Calculated properties

bare (111)-oriented rhodium surface, surface Rh atom (bonded to 9 Rh, and to Cl and Si of the adsorbate; 0.1 Å above the adsorbate-free surface's top heavy atom) beside reacted SiH2Cl2 (split into Cl2Si (on Rh) and 2 × H (on Rh)), coverage 1.01 × 10¹⁴ cm⁻² by r2SCAN on r2SCAN+rVV10 geometries (remark: other products may be lower) => ground-state Bader charge of Rh 0.04 e, Bader atomic charge q(Rh) in the core-hole final state, hole charge counted -0.07 e